N1 Ti1 W1(112̄0) surface (P3m1, No. 156), t_film = 6.0 Å by LDA => work function 3.3 eV